DFT results

diamond cubic elemental silicon (Fd-3m, No. 227), vanadium interstitial defect, charge +1, spin 2, about D2d symmetry, nucleus: Si with 4 Si at 2.35 to 2.41 Å and 1 V at 2.74 Å, 2.74 Å from the atom with the most spin, mean of 4 alike | r2SCAN on HSE06 geometries (remark: the ground state is unsure) | net spin within the atom's Voronoi cell: 0.084 electrons